formula; space group; method; result
Na2BaNpF8; No. 119; r2SCAN meta-GGA; site moments (Np) 2.65 μB
K2Cr2HAsO10; No. 145; r2SCAN meta-GGA; "nearest neighbours (H–O) 1.02 Å; nearest neighbours (Cr–O) 1.60 Å; nearest neighbours (As–O) 1.63 Å; nearest neighbours (K–O) 2.70 Å"